Calculated properties

When the CoCl2/SiH(CH3)3 thermal ALD process for Co on Co(0001) (doses: 10 Pa for 2 s then 100 Pa for 10 s, with 5 s purges) is calculated with a mean-field microkinetic model on r2SCAN+rVV10//rev-vdW-DF2 (worse than guessing on published processes) (remark: this model missed its lab check; growth may be false or begin too cold, as the functionals may put it too far downhill; saturation is unsure, as dense layers rebuild the surface; no growth of Co, with solid C favoured; not yet steady), the net growth per cycle (GPC) of Co at 200 °C is 0.037 atoms/nm² and the net growth per cycle (GPC) of Co at 400 °C is 0.043 atoms/nm².

We ran a mean-field microkinetic model on r2SCAN+rVV10//rev-vdW-DF2 (worse than guessing on published processes) on thermal ALD of CoSi2 on Co/Si-terminated CoSi2(110) from Co(acac)2, then SiH3CH3 (doses: 10 Pa for 2 s then 100 Pa for 10 s, with 5 s purges, acac: acetylacetonate) (remark: this model missed its lab check; the model has no sink for the precursor's carbon, so any that stays limits growth; the precursor may be bound too weakly, as this method favours another spin; no growth of CoSi2, with solid C favoured; that may be false, as this functional puts deposition too far uphill) and found that its net growth per cycle (GPC) of Co at 400 °C is 0.00 atoms/nm² and its net growth per cycle (GPC) of Si at 400 °C is 0.00 atoms/nm².